Computed values

alpha-VO(TeO3) (space group P21/c), (010) surface, ending in O over V, Te and O / r2SCAN+U / sphere-integrated magnetisation of the outermost vanadium atoms: 0.04 Bohr magnetons